First-principles data

With SevenNet-l3i5 (machine-learned potential), we obtain for LiAgGa$_2$S$_4$ (I$\bar{4}$2m, tetragonal) (+2.4% biaxial strain in (001), no Poisson relaxation) an E$_{strain}$ of 8.087 meV per atom and an avg. in-plane stress (+ = tension) of 2.442 GPa.